Formula, Space group, System, Method, Remark, Result
"TiO2(001) (anatase, hydroxylated, terminal OH at 4.7 nm⁻²)", -, "Ti atom (in C4H13N2OTi; bonded to 2 N and O, and to 2 O of the surface) of the adsorbed product of the step O-Ti(NMe2)3* + H2O → O-Ti(NMe2)2(OH)* + HNMe2 (earlier: Ti(NMe2)4 binds at O-H and loses NMe2 as HNMe2), 0.78 nm⁻² coverage", HSE06 ΔSCF on r2SCAN+rVV10 geometries, "its lab check passed, but had no case like this; the real surface's full reconstruction is left out; its calibration, in a metal, may not carry over; the product may have lower forms; less sure for a transition metal in a compound", BE(Ti 2p3/2) relative to E_vac of the surface prior to adsorption (single-line experimental calibration) 461.75 eV
"silicon (100) surface (2×1) whose dimers each carry one hydrogen atom and one NH2 group, with all the groups on the same side of the row", -, "C atom (bonded to H, 2 C and Mg; one of 7 alike) of intact adsorbed MgCp2, 0.85 nm⁻² coverage", r2SCAN on r2SCAN+rVV10 geometries, "partly dissociated, with a bond stretched by over 18%", C Bader charge (ground state) -0.15 e; q_Bader(C) with the core hole (hole charge included) -1.28 e; Bader electron gain ΔN of the adsorbate in response to core ionization (overestimates the transferred charge) 0.10; range of initial-state C 1s core-level shifts among like atoms (max − min) 0.30 eV
one F atom replacing one O atom in amorphous In-Zn oxide (In:Zn atomic ratio 1:1), -, "site: O, original neighbors: Zn 1.97 Å, Zn 1.98 Å, Zn 2.02 Å, In 2.21 Å, Fermi level: CBM, reference states: ½F2 and ½O2", HISS, a learned potential made the glass; not checked against measurements; one site in one model, formation energy of the defect in the +1 charge state -1.29 eV
adsorbed CH3OH on W(110), -, -, r2SCAN+rVV10//rev-vdW-DF2, the same calculation in rev-vdW-DF2 missed its lab check, adsorbate binding energy (negative = attractive) -1.05 eV; E_f [CH4(g)/H2O(g)/H2(g) reference] 0.23 eV
hydroxylated m-ZrO2(-111) with 4.5 bridging OH/nm², -, "reaction MoCl5 → MoCl4* + Cl* at a full inhibitor layer of acetic acid (bound by AcOH + OH* → C2H3O2* + H2O; 4.5 per nm²), in-plane cell area 1.33 nm², pressure of the gas 10 Pa", transition-state theory on r2SCAN+rVV10, "not checked against measurements; a higher saddle may lie on the way; a surface atom is drawn up, over an unknown barrier; an unconfirmed saddle; other bonds change too; the product can fall back, so it assumes a further step that takes 1 s; with estimated vibrations", "log10 of the net turnover frequency in s⁻¹ at 250 °C, neglecting competing reactions -5.2; log10 of the net turnover frequency in s⁻¹ at 400 °C, neglecting competing reactions -4.6; log10 of the net turnover frequency in s⁻¹ at 550 °C, neglecting competing reactions -5.1"
OH-terminated amorphous HfO2 (6.7 OH nm⁻²), -, "MoCl5 adsorbed on a full inhibitor layer of ethanol (bound by EtOH + OH* → C2H5O* + H2O; 5.9 per nm²), in-plane cell area 1.19 nm²", transition-state theory on optB88-vdW//r2SCAN+rVV10, not checked against measurements; one patch of a glass that a learned potential made; with estimated vibrations, "Ea(molecular desorption, 400 °C) in the Arrhenius rate law 0.77 eV; log10 of the molecular desorption rate constant in s⁻¹ at 250 °C 9.1; log10 of the molecular desorption rate constant in s⁻¹ at 400 °C 10.8; log10 of the molecular desorption rate constant in s⁻¹ at 550 °C 11.8"
La-doped wurtzite AlN with La on 16.7% of cation sites, -, "(0001) film, in-plane biaxial strain -1%, a single quasi-random Al40La8N48 configuration", PBEsol, not checked against measurements, "ε11^S (static, ⊥ c) 11.79; static dielectric tensor component ε33 at fixed strain 13.88"
bare Cu(100) substrate, -, "ordered monolayer of the sulfonic acid C18H38O3S (R-SO3H → RSO3* + ½ H2, R = octadecyl), 4.51 molecules/nm², 2 per cell", rev-vdW-DF2, -, gauche defect count of the molecular tails 0 per cell; mean number of surface anchoring bonds 3 per molecule; average O–Cu bond length (molecule–surface) 2.11 Å
"Si0.5Ge0.5(100)-(2×1) surface, each dimer atom capped by one Cl", -, "etch step Cl2(g) → 2 Cl (together on the site's own Si), with the surface's Ge-Si (the named bond) and Si-Cl parted (the first reaction of Cl2 near the Si-Ge back bond of (*Ge)(*Si)SiCl2; once the site has reacted with 1 Cl2), 1.22 nm² slab cell", rev-vdW-DF2//r2SCAN+rVV10, not checked against measurements; includes the strain of a crowded layer; one random arrangement of the alloy, adsorption energy before reaction (negative if bound) -0.19 eV; product energy with respect to the separated reactants -1.90 eV
amorphous InGaZnO4, -, "Ga atom (bonded to 4 O; to 5 O without the defect; 3.98 Å from the defect) at an O vacancy holding two H (charge 0; as two H on metals; the missing O was bonded to 3 In and 1 Zn; nearest metals In at 1.8 Å, Zn at 2.0 Å, In at 2.2 Å, In at 2.6 Å and Ga at 3.5 Å)", HSE06 on r2SCAN geometries, "such values missed their lab check; a learned potential made the glass; includes a lasting rearrangement of the glass; the sign means little, as η is near 1", C_Q (e²qQ/h) of ⁷¹Ga -20.3 MHz
interstitial oxygen in an orthorhombic-phase Hf0.5Zr0.5O2 stack with (001)-oriented tungsten top and bottom electrodes, -, "distance to the outermost electrode plane 1.9 Å, interface 1, sheet density 7.5×10¹³ cm⁻²", r²SCAN, one site in one model; only its sign was checked against measurements, electron injection barrier shift (positive = EWF increase) -0.04 eV
"loss of one H atom from adsorbed CH3NH2 to the Rh(111) surface, leaving CH3NH* and H*", -, -, r2SCAN+rVV10//rev-vdW-DF2, the same calculation in rev-vdW-DF2 missed its lab check; the slab's lower magnetic state isn't used, "ETS − EIS, with the adsorbed reactant as initial state 1.38 eV; saddle-point energy with respect to the gaseous reactant -0.12 eV"
gaseous Ag(CO)⁻, -, "singlet, in loosely held pieces, anion of: carbonylsilver", ωB97X-D3(BJ), -, Ag-C internuclear distance 3.680 Å
isolated neutral Ca–Ge diatomic system, -, "spin-polarized (unrestricted), lowest state found", scalar-relativistic r2SCAN, -, net number of unpaired spins at a separation of 2 Å 2
gaseous benzaldehyde, -, "C atom (bonded to H and 2 C; C-C 1.38 to 1.40 Å; one of 2 alike), one molecule in free space", r2SCAN ΔSCF on r2SCAN+rVV10 geometries, -, "C 1s core ionization energy (vacuum-level reference, calibrated using one measured peak) 290.63 eV; C 1s CLS relative to C coordinated to 4 H in an isolated CH4 molecule -0.21 eV; initial-state term of ΔEB(C 1s) relative to C attached to 4 H in CH4 gas 1.23 eV; screening contribution to the C 1s binding energy shift with respect to C bound to 4 H atoms in gaseous CH4 -1.44 eV"
3C-GaP, -, "Mg_i center, net charge +2 e", r²SCAN, -, isotropic on-site force constant of Mg 9.0 eV/Å²
Ga in place of one Sc atom 4.9 Å below the Al/Sc-terminated Al3Sc(111) surface, -, -, rev-vdW-DF2, -, Δz of Ga from the topmost clean-surface atoms (positive outward) -4.82 Å; Ga offset from the lattice site 0.10 Å; distance from the gallium atom to its nearest aluminum neighbor 2.84 Å; q_Bader(Ga) -0.47 e; max. host atom displacement 0.05 Å
gaseous MoCp(OH)⁺, -, "quartet, cation of: (cyclopentadienyl)(hydroxo)molybdenum", ωB97M-V//ωB97X-D3(BJ), "the doublet is spin-contaminated, so the true gap may differ much", electronic energy difference E(doublet) − E(quartet) 0.40 eV
β-Ga2O3, -, "As_Ga center, minimum-energy configuration at every charge state", r²SCAN, not checked against measurements, "lowest eigenvalue of the elastic dipole tensor in charge state +2, with the Fermi level at the VBM (positive for lattice expansion) -0.3 eV; elastic dipole tensor, middle principal component, q = +2, EF at VBM, positive if the defect expands the lattice 1.0 eV; elastic dipole tensor, max. principal value (q = +2, EF at VBM, > 0 for expansion) 2.4 eV"
cubic Ta, No. 229, Ru_Ta center, r²SCAN, the same calculation in PBEsol missed its lab check, "relaxation volume -5.6 Å3; dE_f/dε for biaxial strain in the (110) plane, tension positive 67 meV/%; dE_f/dε (uniaxial stress ∥ [100], tensile ε > 0) 18 meV/%"
"second intermediate in the aqueous cleavage of the Si-Si bond of SiF-Si at a corner of a ten-atom cage cut from silicon and capped with H, as on a (111) face (a cluster model of silicon) by HF2⁻", -, "3 further explicit waters, etchant at 1 mol/L, associative path; at this point: with the bond broken and a new group on the center", ωB97M-V/SMD//B3LYP-D4, -, Wiberg bond index (WBI) for the Si-Si bond to the departing group 0.04; intrinsic atomic orbital (IAO) charge on the Si center 1.15 e; IAO partial charge of the leaving silicon atom -0.25 e
(0001) surface of β-Si3N4 terminated by OH (6.0 nm⁻²) and NH (6.0 nm⁻²), -, "etch step (*N)2(*NH)Si(OH) + HF(g) → (*N)2SiF(OH)···*NH2 (HF adding across the Si-N back bond (to *NH), with a neighbouring group of the surface as the proton's relay), A_cell = 1.50 nm²", RPBE//r2SCAN+rVV10, "not checked against measurements; the surface is metastable, as it has a lower form", reactant adsorption energy (negative if bound) -0.21 eV; energy of reaction (infinitely separated reactants to product) 0.98 eV; E(product) − E(separated reactants) at the best site found 0.84 eV
aqueous equilibrium [Co(HO2)2(H2O)3] + HO2⁻ ⇌ [Co(HO2)3(H2O)3]⁻, -, "ligand, in any protonation state: peroxide", ωB97M-V/SMD//B3LYP-D4 with 12 explicit outer waters, this method missed its lab check; the method's mean absolute error on like measurements is 1.8 log units, log10 of the complex formation constant at 25 °C 5.6; standard Gibbs free energy of reaction at 25 °C -32.1 kJ/mol
"CH2CHCH2/IrAl(110), Al/Ir-terminated surface", -, slab cell with a surface area of 1.02 nm², rev-vdW-DF2, -, "Φ(θ = 1.0 nm⁻²) 4.66 eV; adsorbate Bader charge, averaged over the adlayer, at 1.0 adsorbates/nm² -0.23 e; Φ(θ = 2.0 nm⁻²) 4.32 eV; adsorbate Bader charge, averaged over the adlayer, at 2.0 adsorbates/nm² -0.28 e; Φ(θ = 2.9 nm⁻²) 3.97 eV; adsorbate Bader charge, averaged over the adlayer, at 2.9 adsorbates/nm² -0.32 e"